Relaxed structures from a DFT study of N on P's site next to P on In's site in InP (F-43m)

They can include metastable forms and reference structures, such as a clean host or a free molecule. Learned potentials proposed many of the starting structures, and made any amorphous part.

A periodic cell (In127NP128), relaxed in HSE06:
256
Lattice="-11.8042 11.8042 11.8042 11.8042 -11.8042 11.8042 11.8042 11.8042 -11.8042" pbc="T T T"
In 8.967 12.112 -8.967
In 11.764 8.947 -8.934
P 10.306 10.439 -7.474
P 7.388 7.393 -7.388
P 13.257 7.451 -7.448
P 7.353 13.303 -7.353
In 8.87 8.917 -5.967
In 5.907 5.914 -5.907
In 11.805 5.946 -5.94
In 5.9 11.813 -5.9
P 13.277 4.453 -4.453
P 10.318 7.413 -4.464
P 7.367 4.427 -4.424
P 4.418 7.361 -4.418
P 7.38 10.327 -4.437
P 4.417 13.276 -4.417
In 11.811 2.967 -2.965
In 8.852 5.92 -2.974
In 14.763 5.899 -2.958
In 5.905 8.846 -2.959
In 11.801 8.855 -2.961
In 8.859 11.804 -2.962
In 2.975 17.666 -2.975
In 5.889 2.948 -2.941
In 17.771 2.934 -2.888
In 2.938 5.883 -2.938
In 2.946 11.796 -2.946
In 5.903 14.744 -2.946
P 7.384 1.481 -1.478
P 13.281 1.483 -1.483
P 4.354 4.356 -1.453
P 10.326 4.439 -1.493
P 16.241 4.424 -1.477
P 1.467 7.368 -1.468
P 7.352 7.351 -1.474
P 13.28 7.377 -1.486
P 4.427 10.318 -1.476
P 10.321 10.321 -1.477
P 1.471 13.274 -1.471
P 7.382 13.27 -1.474
P 4.432 16.217 -1.466
P 1.499 19.129 -1.499
P 19.278 1.498 -1.365
In 11.812 0.003 0.003
In 17.729 0.003 0.003
In 2.857 2.87 0.039
In 14.766 2.945 0
In 8.86 2.959 -0.004
In -0.003 5.879 0.003
In 5.858 5.865 -0.001
In 11.806 5.902 -0.008
In 2.949 8.844 0.003
In 8.837 8.839 -0.007
In -0.004 11.796 0.003
In 5.902 11.796 -0.002
In 2.951 14.744 0.006
In 0.006 17.687 -0.006
P 7.384 -1.478 1.481
P 13.281 -1.483 1.483
P 19.278 -1.365 1.498
P 4.429 1.462 1.461
P 10.329 1.477 1.477
P 16.244 1.48 1.48
P 1.365 4.33 1.498
P 7.372 4.424 1.473
P 13.278 4.422 1.466
P 4.391 7.34 1.486
P -1.48 7.364 1.48
P 10.323 7.373 1.468
P 1.483 10.328 1.483
P 7.365 10.311 1.478
P -1.477 13.279 1.477
P 4.431 13.273 1.481
P 1.477 16.224 1.481
P -1.462 19.179 1.461
N -1.805 1.805 1.805
In -0.308 2.837 2.837
In 5.889 -2.941 2.948
In 17.771 -2.888 2.934
In 2.857 0.039 2.87
In 14.766 0 2.945
In 5.897 2.948 2.948
In 2.887 5.837 2.934
In 14.75 5.901 2.94
In 0 8.842 2.945
In 11.798 8.853 2.94
In 8.845 11.8 2.944
In -2.948 17.711 2.948
In 2.941 17.719 2.948
In 11.811 -2.965 2.967
In 8.86 -0.004 2.959
In 11.807 2.952 2.952
In 17.7 2.976 2.976
In -2.976 5.908 2.976
In 8.848 5.904 2.951
In 5.884 8.83 2.952
In -2.953 11.801 2.952
In 2.965 11.797 2.967
In 0.004 14.748 2.959
In 5.9 14.756 2.956
P 1.365 1.498 4.33
P 7.367 -4.424 4.427
P 4.354 -1.453 4.356
P 10.326 -1.493 4.439
P 16.241 -1.477 4.424
P 7.372 1.473 4.423
P 13.278 1.466 4.422
P 4.411 4.416 4.416
P 10.324 4.427 4.427
P 16.207 4.438 4.438
P -4.438 7.401 4.438
P 1.477 7.368 4.424
P 7.377 7.38 4.437
P 13.27 7.372 4.412
P -1.466 10.33 4.422
P 10.323 10.327 4.42
P -4.427 13.284 4.427
P 1.493 13.282 4.439
P 7.38 13.277 4.432
P -1.473 16.237 4.423
P 4.424 16.242 4.427
P 13.278 -4.453 4.453
P -1.499 4.451 4.451
P 4.453 10.331 4.452
In 2.887 2.934 5.837
In 5.907 -5.907 5.914
In 11.805 -5.94 5.946
In 8.852 -2.974 5.92
In 14.763 -2.958 5.899
In 2.938 -2.938 5.883
In -0.003 0.003 5.879
In 5.858 -0.001 5.865
In 11.806 -0.008 5.902
In 14.75 2.94 5.901
In -2.976 2.976 5.908
In 8.848 2.952 5.904
In -5.899 5.899 5.899
In -0.009 5.904 5.904
In 5.89 5.897 5.897
In 11.803 5.903 5.903
In 2.958 8.845 5.899
In -2.94 8.858 5.901
In 8.856 8.863 5.915
In -5.903 11.805 5.902
In 0.008 11.802 5.902
In 5.939 11.803 5.946
In -2.952 14.761 5.904
In 2.974 14.757 5.92
P 4.391 1.486 7.34
P 7.388 -7.388 7.393
P 10.318 -4.464 7.413
P 4.418 -4.418 7.361
P 1.467 -1.468 7.368
P 7.352 -1.474 7.351
P 13.28 -1.486 7.377
P -1.48 1.48 7.364
P 10.323 1.468 7.373
P -4.438 4.438 7.401
P 1.477 4.424 7.368
P 7.377 4.437 7.38
P 13.27 4.412 7.371
P -7.372 7.372 7.372
P -1.472 7.387 7.387
P 4.443 7.386 7.386
P 10.336 7.389 7.389
P -4.412 10.338 7.371
P 1.486 10.328 7.377
P -7.389 13.272 7.389
P -1.469 13.285 7.373
P 4.464 13.29 7.413
P 13.257 -7.448 7.45
P 7.448 10.352 7.45
In 5.905 -2.959 8.846
In 2.949 0.003 8.844
In 8.837 -0.007 8.839
In 0 2.945 8.842
In 5.884 2.952 8.83
In 2.958 5.899 8.845
In -5.862 8.829 8.829
In 11.884 8.826 8.826
In -8.826 11.724 8.826
In 11.765 -8.934 8.947
In 8.87 -5.967 8.916
In 11.801 -2.961 8.855
In 11.798 2.94 8.853
In -2.94 5.901 8.858
In 8.856 5.915 8.863
In 0.008 8.858 8.858
In 5.921 8.866 8.866
In -2.94 11.81 8.853
In 2.96 11.807 8.855
In 8.934 11.844 8.947
P 7.38 -4.437 10.327
P 4.427 -1.476 10.318
P 10.321 -1.477 10.321
P 1.483 1.483 10.328
P 7.365 1.478 10.311
P -1.466 4.422 10.33
P 10.323 4.42 10.327
P 4.453 4.453 10.331
P -4.412 7.372 10.338
P 1.486 7.377 10.328
P -7.325 10.305 10.305
P -1.47 10.333 10.333
P 4.436 10.337 10.337
P 10.306 -7.474 10.439
P 7.448 7.451 10.351
P 10.609 10.412 10.412
P -10.412 12.999 10.411
In -8.826 8.826 11.724
P -11.746 11.747 11.747
In 5.9 -5.9 11.813
In 8.859 -2.962 11.804
In 2.946 -2.946 11.796
In -0.004 0.003 11.796
In 5.902 -0.002 11.796
In 8.845 2.944 11.8
In -2.953 2.952 11.801
In 2.965 2.967 11.797
In -5.903 5.903 11.805
In 0.008 5.902 11.802
In 5.939 5.946 11.803
In -2.94 8.853 11.81
In 2.96 8.855 11.807
In 8.934 8.947 11.844
In -5.883 11.798 11.798
In 8.967 -8.967 12.112
P -10.412 10.412 12.999
P 7.353 -7.353 13.303
P 4.417 -4.417 13.276
P 1.471 -1.471 13.274
P 7.382 -1.474 13.27
P -1.477 1.477 13.279
P 4.431 1.481 13.273
P -4.427 4.427 13.284
P 1.493 4.439 13.282
P 7.381 4.432 13.277
P -7.389 7.389 13.272
P -1.469 7.373 13.285
P 4.464 7.413 13.29
In 5.903 -2.946 14.744
In 2.951 0.006 14.744
In 0.004 2.959 14.748
In 5.9 2.956 14.756
In -2.952 5.904 14.76
In 2.974 5.92 14.757
P 4.432 -1.466 16.216
P 1.477 1.481 16.224
P -1.473 4.424 16.237
P 4.424 4.427 16.242
In 2.975 -2.975 17.666
In 0.006 -0.006 17.687
In -2.948 2.948 17.711
In 2.941 2.948 17.719
P 1.499 -1.499 19.129
P -1.462 1.462 19.179

A periodic cell (In127NP128, charge +2), relaxed in DD-r2SCAN (10.3% exact exchange):
256
Lattice="-11.784 11.784 11.784 11.784 -11.784 11.784 11.784 11.784 -11.784" pbc="T T T"
P 13.242 10.312 -10.312
In 11.772 8.84 -8.832
In 8.841 11.781 -8.827
P 7.367 7.36 -7.353
P 13.254 7.368 -7.363
P 7.372 13.262 -7.351
P 10.299 10.293 -7.342
In 5.889 5.893 -5.881
In 11.779 5.891 -5.885
In 8.84 8.805 -5.854
In 14.717 8.831 -5.881
In 5.9 11.786 -5.882
In 11.77 11.776 -5.881
P 7.371 4.408 -4.408
P 13.245 4.414 -4.406
P 10.3 7.307 -4.362
P 16.197 7.365 -4.414
P 7.365 10.304 -4.409
P 13.249 10.302 -4.41
P 10.306 13.259 -4.411
In 5.877 14.738 -2.953
In 5.92 2.949 -2.915
In 11.748 2.952 -2.949
In 17.679 2.956 -2.94
In 8.842 5.803 -2.861
In 14.719 5.888 -2.936
In 5.892 8.828 -2.943
In 11.776 8.818 -2.931
In 8.835 11.783 -2.94
In 2.948 17.679 -2.945
P 13.286 1.503 -1.503
P 19.157 1.48 -1.48
P 4.419 4.413 -1.47
P 16.189 4.414 -1.462
P 7.372 7.348 -1.464
P 13.234 7.331 -1.451
P 4.405 10.309 -1.491
P 10.311 10.309 -1.471
P 1.478 13.26 -1.465
P 7.353 13.261 -1.482
P 4.43 16.225 -1.464
P 1.483 19.154 -1.468
P 7.423 1.457 -1.421
P 10.277 4.259 -1.324
In 5.918 0.045 0.041
In 2.928 2.952 -0.007
In 14.732 2.952 0.035
In 11.766 5.842 0.017
In 5.907 5.869 -0.005
In 17.668 5.891 0.004
In 2.952 8.828 -0.004
In 8.84 8.837 0.004
In 14.714 8.818 0.007
In 0.008 11.784 0.012
In 5.883 11.783 -0.012
In 2.955 14.743 0.004
In 8.833 14.725 -0.003
In 0.006 17.683 0.004
In 8.862 2.724 0.266
P 13.296 -1.474 1.486
P 4.4 1.477 1.481
P 16.225 1.475 1.469
P 22.086 1.475 1.466
P 13.107 4.259 1.506
P 1.464 4.419 1.472
P 7.391 4.39 1.501
P 4.434 7.345 1.469
P 16.145 7.307 1.483
P -1.474 7.365 1.474
P 10.31 7.354 1.473
P 1.483 10.303 1.474
P 7.363 10.314 1.465
P 13.254 10.309 1.472
P -1.467 13.259 1.481
P 4.422 13.259 1.469
P 1.502 16.235 1.479
P -1.475 19.149 1.473
P 7.606 -1.179 1.653
N 9.837 1.349 1.946
P 8.961 0.3 2.822
In 11.711 -2.87 2.902
In 2.913 0.007 2.943
In 11.517 2.724 2.922
In -0.013 2.945 2.944
In 5.907 2.919 2.927
In 14.645 5.803 2.941
In -2.947 5.895 2.947
In 2.964 5.867 2.94
In 0.01 8.828 2.943
In 5.892 8.841 2.937
In 11.779 8.837 2.943
In 2.951 11.785 2.94
In 8.844 11.783 2.939
In 0.014 14.748 2.94
In 5.891 14.729 2.945
In -2.947 17.679 2.947
In 2.985 17.724 2.947
In 17.691 -2.943 2.952
In 5.963 -2.849 2.993
In 14.772 0.02 2.953
In 17.694 2.949 2.953
In 8.827 5.914 2.957
P 10.131 -1.179 4.178
P 7.524 1.33 4.259
P 7.378 -4.404 4.405
P 13.194 -4.338 4.398
P 4.401 -1.458 4.416
P 16.209 -1.471 4.424
P 1.455 1.471 4.426
P 13.204 1.457 4.36
P -1.48 4.42 4.421
P 4.447 4.378 4.422
P 10.282 4.39 4.393
P 16.192 4.408 4.412
P 1.488 7.347 4.413
P 13.247 7.348 4.411
P 7.358 7.373 4.425
P -1.472 10.306 4.409
P 4.422 10.312 4.414
P 10.318 10.314 4.42
P 1.48 13.264 4.411
P 7.371 13.26 4.412
P -1.47 16.207 4.415
P 4.424 16.216 4.417
In 8.79 -2.849 5.82
In 5.888 -5.883 5.896
In 11.773 -5.864 5.879
In 14.718 -2.931 5.889
In 5.922 -0.046 5.861
In 11.742 0.045 5.865
In 2.941 2.933 5.891
In 8.856 2.919 5.876
In 14.698 2.949 5.863
In -2.948 2.962 5.913
In 0.005 5.883 5.885
In 5.896 5.885 5.888
In 11.788 5.869 5.876
In 17.665 5.893 5.894
In -2.953 8.841 5.877
In 2.957 8.828 5.877
In 8.846 8.841 5.891
In 14.727 8.828 5.891
In 0.005 11.783 5.869
In 5.902 11.782 5.881
In -2.953 14.733 5.873
In 2.94 14.74 5.889
P 10.294 -4.333 7.291
P 13.206 -1.458 7.323
P 4.461 1.463 7.322
P 16.178 1.478 7.344
P 7.361 4.378 7.336
P 10.314 7.345 7.349
P 1.48 10.311 7.348
P -1.47 13.259 7.342
P 7.367 -7.352 7.359
P 13.247 -7.343 7.354
P 16.19 -4.411 7.36
P 7.367 -1.458 7.382
P 10.302 1.477 7.383
P -4.424 4.446 7.387
P 1.476 4.413 7.363
P 13.254 4.413 7.364
P -7.361 7.373 7.377
P -1.483 7.361 7.354
P 4.424 7.357 7.36
P -4.425 10.313 7.358
P 7.369 10.312 7.361
P -7.345 13.262 7.389
P 4.432 13.272 7.351
In 11.78 -8.825 8.828
In 14.728 -5.889 8.835
In 8.836 -5.844 8.798
In 11.773 -2.934 8.834
In 2.964 -0.007 8.819
In 14.707 0.004 8.818
In -0.001 2.946 8.839
In 5.892 2.933 8.842
In 2.954 5.882 8.829
In 8.844 5.867 8.819
In 0.023 8.808 8.795
In 5.906 8.828 8.826
In 11.787 8.828 8.831
In -5.89 8.853 8.849
In -2.954 11.804 8.795
In 2.984 11.769 8.8
In 8.843 11.785 8.832
In 5.881 -2.953 8.85
In 8.84 0.007 8.871
In 11.79 2.952 8.856
In -2.952 5.927 8.873
In -8.819 11.788 8.86
P 10.305 -7.333 10.281
P 7.362 -4.416 10.313
P 13.251 -4.413 10.3
P 4.409 -1.482 10.318
P 10.311 -1.472 10.325
P 1.488 1.473 10.295
P 7.358 1.471 10.328
P -1.478 4.425 10.314
P 4.42 4.413 10.307
P 10.312 4.419 10.319
P 7.37 7.347 10.295
P 1.478 7.363 10.306
P -1.487 10.31 10.271
P 4.435 10.311 10.303
P 10.309 10.303 10.3
P -4.399 7.446 10.374
P -7.324 10.326 10.361
In 0.226 11.572 11.557
In 8.843 -8.82 11.769
In 11.779 -5.885 11.777
In 8.831 -2.944 11.795
In 0.01 0 11.773
In 5.881 -0.008 11.797
In 2.944 2.946 11.785
In 8.839 2.945 11.796
In -5.879 5.92 11.794
In 0.006 5.886 11.777
In 5.898 5.883 11.779
In -8.835 8.85 11.794
In 2.989 8.808 11.76
In 8.84 8.828 11.773
In 5.915 11.783 11.778
In 11.772 11.784 11.776
In -2.903 8.914 11.857
P -1.466 1.474 13.249
P 7.368 -7.361 13.253
P 7.341 -1.491 13.268
P 4.41 1.475 13.262
P -4.421 4.422 13.254
P 1.47 4.425 13.261
P 7.362 4.42 13.263
P -1.477 7.367 13.26
P 4.429 7.361 13.266
P -7.292 7.451 13.273
P 7.374 10.306 13.255
In 5.853 -2.979 14.727
In 2.939 -0.001 14.732
In 8.826 -0.003 14.726
In 0.002 2.941 14.734
In 5.871 2.962 14.732
In -2.946 5.876 14.729
In 2.91 5.927 14.735
P 7.352 -4.424 16.201
P 4.409 -1.48 16.202
P 1.481 1.477 16.214
P 7.351 1.478 16.195
P -1.47 4.422 16.204
P 4.396 4.446 16.207
In 0.012 -0.001 17.684
In 5.881 0.003 17.667
In -2.946 2.945 17.676
In 2.952 2.954 17.691
P -1.47 1.475 19.146
P 1.49 -1.475 19.162
P 1.465 1.476 22.089

A periodic cell (In127NP128), relaxed in DD-r2SCAN (10.3% exact exchange):
256
Lattice="-11.784 11.784 11.784 11.784 -11.784 11.784 11.784 11.784 -11.784" pbc="T T T"
In 8.95 12.087 -8.952
In 11.743 8.931 -8.917
P 10.287 10.421 -7.46
P 7.373 7.381 -7.375
P 13.232 7.438 -7.434
P 7.339 13.279 -7.34
In 8.853 8.902 -5.957
In 5.895 5.905 -5.897
In 11.783 5.937 -5.929
In 5.887 11.793 -5.889
P 10.298 7.401 -4.456
P 7.352 4.42 -4.416
P 13.253 4.446 -4.445
P 4.408 7.349 -4.41
P 7.365 10.31 -4.428
P 4.407 13.254 -4.408
In 11.789 2.963 -2.959
In 8.835 5.911 -2.968
In 14.736 5.889 -2.952
In 5.893 8.831 -2.953
In 11.779 8.84 -2.954
In 8.841 11.784 -2.956
In 2.967 17.637 -2.969
In 5.878 2.945 -2.936
In 17.739 2.929 -2.882
In 2.931 5.875 -2.932
In 2.939 11.777 -2.94
In 5.891 14.72 -2.94
P 7.37 1.479 -1.474
P 13.255 1.481 -1.48
P 10.307 4.432 -1.49
P 16.211 4.417 -1.474
P 7.336 7.338 -1.47
P 1.463 7.357 -1.465
P 13.256 7.365 -1.483
P 4.417 10.301 -1.473
P 10.301 10.304 -1.473
P 7.367 13.248 -1.471
P 1.466 13.252 -1.467
P 4.423 16.19 -1.463
P 1.494 19.098 -1.495
P 19.243 1.495 -1.363
P 4.344 4.35 -1.45
In 11.79 0.004 0.005
In 17.695 0.003 0.003
In 2.851 2.866 0.04
In 14.739 2.941 0.001
In 8.844 2.955 -0.003
In -0.004 5.871 0.003
In 5.846 5.855 0
In 11.784 5.893 -0.007
In 2.942 8.83 0.004
In 8.819 8.824 -0.006
In -0.006 11.777 0.005
In 5.89 11.777 -0.001
In 2.944 14.72 0.007
In 0.004 17.658 -0.005
P 7.37 -1.474 1.479
P 13.255 -1.48 1.481
P 19.243 -1.363 1.496
P 4.42 1.46 1.46
P 10.31 1.475 1.476
P 16.214 1.478 1.478
P 1.362 4.324 1.496
P 7.357 4.417 1.471
P 13.254 4.415 1.465
P 4.381 7.328 1.484
P -1.479 7.353 1.478
P 10.304 7.361 1.467
P 1.478 10.311 1.481
P 7.35 10.294 1.476
P -1.477 13.257 1.476
P 4.421 13.251 1.479
P 1.473 16.197 1.479
P -1.461 19.146 1.46
N -1.805 1.803 1.803
In -0.305 2.832 2.832
In 5.878 -2.936 2.945
In 17.739 -2.882 2.93
In 2.851 0.039 2.867
In 14.739 0 2.941
In 5.886 2.943 2.944
In 11.785 2.948 2.948
In 2.88 5.827 2.93
In 8.831 5.895 2.947
In 14.723 5.891 2.936
In -0.002 8.828 2.941
In 5.871 8.816 2.948
In 11.776 8.839 2.936
In -2.95 11.781 2.948
In 8.827 11.781 2.939
In -2.945 17.681 2.944
In 2.934 17.689 2.945
In 11.789 -2.96 2.963
In 8.844 -0.003 2.955
In 17.669 2.971 2.971
In -2.972 5.897 2.971
In 2.958 11.778 2.963
In 0.002 14.723 2.955
In 5.887 14.731 2.952
P 4.344 -1.45 4.35
P 1.362 1.495 4.324
P 7.352 -4.416 4.421
P 13.253 -4.445 4.446
P 10.307 -1.49 4.433
P 16.211 -1.474 4.417
P 7.357 1.471 4.417
P 13.254 1.464 4.415
P -1.497 4.443 4.444
P 4.402 4.409 4.409
P 10.304 4.42 4.421
P 16.178 4.43 4.431
P -4.432 7.388 4.431
P 1.472 7.356 4.417
P 7.362 7.368 4.43
P 13.245 7.36 4.406
P -1.466 10.313 4.415
P 4.444 10.314 4.446
P 10.303 10.31 4.413
P -4.422 13.262 4.421
P 1.488 13.26 4.433
P 7.366 13.255 4.425
P -1.472 16.209 4.417
P 4.414 16.214 4.421
In 2.88 2.929 5.827
In 5.895 -5.897 5.905
In 11.783 -5.929 5.937
In 8.835 -2.968 5.912
In 14.736 -2.952 5.89
In 2.931 -2.932 5.875
In -0.004 0.003 5.872
In 5.846 0 5.855
In 11.784 -0.007 5.893
In 8.831 2.947 5.895
In 14.723 2.936 5.892
In -2.972 2.971 5.897
In -5.891 5.889 5.89
In -0.011 5.895 5.895
In 5.878 5.887 5.887
In 11.781 5.893 5.894
In -2.937 8.844 5.892
In 2.951 8.831 5.89
In 8.838 8.848 5.905
In -5.895 11.786 5.894
In 0.006 11.783 5.893
In 5.927 11.784 5.937
In -2.949 14.736 5.895
In 2.967 14.732 5.912
P 4.409 -4.41 7.349
P 7.337 -1.47 7.339
P 4.381 1.484 7.328
P 7.373 -7.375 7.381
P 13.232 -7.434 7.439
P 10.298 -4.456 7.402
P 1.463 -1.465 7.357
P 13.256 -1.483 7.365
P -1.479 1.478 7.353
P 10.304 1.467 7.361
P -4.432 4.43 7.388
P 1.472 4.417 7.356
P 7.362 4.43 7.368
P 13.245 4.406 7.36
P -7.362 7.36 7.361
P -1.471 7.375 7.375
P 4.433 7.374 7.374
P 10.315 7.377 7.377
P -4.407 10.321 7.36
P 1.481 10.311 7.365
P 7.433 10.334 7.439
P -7.378 13.251 7.377
P -1.468 13.263 7.361
P 4.455 13.268 7.402
In 5.893 -2.953 8.832
In 11.779 -2.954 8.841
In 2.942 0.004 8.83
In 8.819 -0.006 8.825
In -0.002 2.941 8.828
In 5.871 2.948 8.816
In 11.776 2.936 8.839
In -2.937 5.891 8.844
In 2.951 5.889 8.831
In 8.838 5.905 8.848
In -5.855 8.815 8.815
In 0.006 8.844 8.844
In 11.859 8.812 8.813
In -8.814 11.707 8.813
In -2.937 11.79 8.839
In 2.953 11.788 8.841
In 11.743 -8.918 8.932
In 8.853 -5.957 8.902
In 5.907 8.851 8.852
In 8.916 11.823 8.932
P 7.365 -4.428 10.31
P 4.417 -1.473 10.301
P 10.301 -1.473 10.304
P 1.478 1.481 10.311
P 7.35 1.476 10.294
P -1.466 4.415 10.313
P 4.444 4.446 10.314
P 10.303 4.413 10.31
P -4.407 7.36 10.321
P 1.481 7.365 10.311
P 7.433 7.438 10.334
P -7.315 10.289 10.289
P -1.469 10.316 10.317
P 4.425 10.319 10.319
P 10.287 -7.46 10.421
P 10.584 10.395 10.395
P -10.397 12.982 10.396
In -8.814 8.812 11.707
P -11.733 11.731 11.731
In 5.887 -5.889 11.794
In 8.841 -2.956 11.785
In 2.939 -2.94 11.777
In -0.006 0.004 11.777
In 5.89 -0.001 11.777
In -2.95 2.948 11.782
In 8.827 2.939 11.781
In 2.958 2.963 11.778
In -5.895 5.893 11.786
In 0.006 5.893 11.783
In 5.927 5.937 11.784
In -2.937 8.839 11.791
In 2.953 8.84 11.788
In 8.916 8.931 11.824
In -5.875 11.779 11.779
In 8.95 -8.952 12.087
P -10.397 10.395 12.982
P 7.367 -1.471 13.248
P 7.339 -7.341 13.279
P 4.407 -4.409 13.254
P 1.466 -1.468 13.252
P -1.477 1.475 13.257
P 4.421 1.479 13.251
P -4.422 4.42 13.262
P 1.488 4.432 13.26
P 7.366 4.425 13.255
P -7.378 7.377 13.251
P -1.468 7.361 13.263
P 4.455 7.401 13.268
In 5.891 -2.94 14.72
In 2.944 0.006 14.72
In 0.002 2.955 14.723
In 5.887 2.952 14.731
In -2.949 5.895 14.736
In 2.967 5.911 14.732
P 4.423 -1.463 16.19
P 1.473 1.479 16.197
P -1.472 4.417 16.209
P 4.414 4.42 16.214
In 2.967 -2.969 17.637
In 0.004 -0.005 17.658
In -2.945 2.943 17.681
In 2.934 2.945 17.689
P 1.494 -1.495 19.098
P -1.461 1.46 19.147
